Computed values

Q: What does r²SCAN on HSE06 geometries give for Sn(Ga)–V(Zn) in ZnGaInO4 (P2/m, monoclinic) (Ga and Zn ordered in rows, charge 0, spin 1/2, about C1 symmetry, nucleus: In with 6 O at 2.13 to 2.22 Å, 2.22 Å from the atom with the most spin, the higher in isotropic coupling's size of 2 such) (remark: this charge is never the stable one)?
A: The quadrupole coupling eQVzz/h of ¹¹⁵In is 186 MHz and the net spin on the atom (in its Voronoi cell) is -0.005 electrons.